[DFT (LDA)] Cr₅B₃ [I4/mcm, No. 140]: magnetic moment = 0.00 μB/atom
[r2SCAN0] K₂FeGe₃Se₈ [P2₁, No. 4]: magnetic moment = 0.00 μB/atom
[MS2] epsilon-iron monosilicide [P2₁3, No. 198]: magnetic moment = 0.00 μB/atom [measured: FeSi (phase not stated): saturation moment per atom = 0.1 μB (5 K, disordered alloy, per Fe atom, magnetisation measurements)]
[revPBE+D3] Sr [Fm-3m]: magnetic moment = 0.00 μB/atom